| Crystal | Symmetry | System | Functional | Remark | Electron potential energy discontinuity at the fault, positive if higher on the cation-face side [eV] |
|---|---|---|---|---|---|
| cubic beryllium telluride | F-43m | embedded four-layer slab with hexagonal stacking on (111), both interfaces combined | PBEsol on r2SCAN geometries | - | -0.094 |
| cubic zinc telluride | F-43m | coherent twin boundary with (111) as the twin plane, rotational twin, ε$_{xx}$ = ε$_{yy}$ = +2% (x, y in the twin plane) | PBEsol on r2SCAN geometries | - | -0.005 |
| CdTe | F-43m | twin lamella three spacings thick on (111), both faces together | PBEsol on r2SCAN geometries | - | 0.010 |
| cubic cadmium(II) sulfide | F-43m | coherent twin boundary with (111) as the twin plane, rotational twin | LDA on r2SCAN geometries | - | 0.030 |
| hexagonal gallium(III) nitride | P6$_3$mc | (0001) extrinsic stacking fault | LDA on r2SCAN geometries | - | -0.265 |
| hexagonal indium(III) arsenide | P6$_3$mc | (0001) intrinsic stacking fault with ...ABABCBCB... stacking | HSE06 on r2SCAN geometries | - | -0.014 |
| GaAs | P63mc | I2 stacking fault on (0001) | LDA on r2SCAN geometries | - | 0.006 |
| AlN | F-43m | extrinsic stacking fault on (111) | PBEsol on r2SCAN geometries | - | 0.476 |
| cubic aluminium antimonide | F-43m | coherent twin boundary with (111) as the twin plane, rotation twin, 3% tensile strain normal to the plane, including the work done against that constant stress | PBEsol on r2SCAN geometries | - | 0.001 |
| hexagonal carborundum | P6$_3$mc | (0001) extrinsic stacking fault | HSE06 on r2SCAN geometries | - | -0.383 |
| cubic gallium(III) antimonide | F-43m | (111) ISF, ε$_{zz}$ = −3% (z ∥ plane normal), enthalpy at the corresponding fixed σ$_{zz}$ | LDA on r2SCAN geometries | - | -0.020 |
| CdSe | F-43m | intrinsic stacking fault on (111) | HSE06 on r2SCAN geometries | - | 0.056 |
| cubic boron monophosphide | F-43m | embedded four-layer slab with hexagonal stacking on (111), both interfaces combined | LDA on r2SCAN geometries | - | -0.210 |
| cubic beryllium selenide | F-43m | twin lamella with a thickness of 3d (d = interplanar spacing) on (111), both interfaces combined | HSE06 on r2SCAN geometries | - | -0.009 |
| hexagonal zinc(II) oxide | P6$_3$mc | (0001) intrinsic stacking fault with ...ABABCBCB... stacking, ε$_{xx}$ = ε$_{yy}$ = +2%, with x and y in the plane | LDA on r2SCAN geometries | - | -0.121 |
| hexagonal beryllia | P6$_3$mc | intrinsic I$_2$ fault on the (0001) plane | PBEsol on r2SCAN geometries | - | -0.268 |
| cubic gallium(III) phosphide | F-43m | (111) ISF, ε$_{zz}$ = −3% (z ∥ plane normal), enthalpy at the corresponding fixed σ$_{zz}$ | HSE06 on r2SCAN geometries | - | -0.003 |
| cubic boron nitride | F-43m | coherent twin boundary with (111) as the twin plane, rotational twin, 2% biaxial compressive strain in-plane | HSE06 on r2SCAN geometries | - | 0.030 |
| cubic zinc(II) selenide | F-43m | coherent twin boundary with (111) as the twin plane, rotational twin | LDA on r2SCAN geometries | - | 0.000 |
| cubic zinc(II) sulfide | F-43m | (111) ISF, ε$_{xx}$ = ε$_{yy}$ = +2%, with x and y in the plane | HSE06 on r2SCAN geometries | - | 0.055 |
| cubic indium(III) antimonide | F-43m | (111) ISF, ε$_{zz}$ = −3% (z ∥ plane normal), enthalpy at the corresponding fixed σ$_{zz}$ | HSE06 on r2SCAN geometries | the cell has little or no gap | 0.004 |
| cubic boron monoarsenide | F-43m | coherent twin boundary with (111) as the twin plane, rotational twin, out-of-plane strain of −3%, with the work done against the resulting stress, held constant, included | HSE06 on r2SCAN geometries | - | -0.043 |
| hexagonal indium(III) nitride | P6$_3$mc | four-layer cubic inclusion on (0001), both interfaces combined | PBEsol on r2SCAN geometries | - | -0.329 |
| cubic aluminium arsenide | F-43m | coherent twin boundary with (111) as the twin plane, rotational twin, 2% biaxial compressive strain in-plane | LDA on r2SCAN geometries | - | 0.015 |
| cubic indium(III) phosphide | F-43m | twin lamella with a thickness of 3d (d = interplanar spacing) on (111), both interfaces combined | HSE06 on r2SCAN geometries | - | 0.038 |